First-principles data

Formula	Space group	System	Method	Remark	Equilibrium activation enthalpy of vacancy-assisted diffusion, with its most stable site as the zero of energy [eV]
W (wolfram)	Pm-3n	Bi solute	RPBE on r²SCAN geometries	the same calculation in r2SCAN missed its lab check on differences between solutes	5.46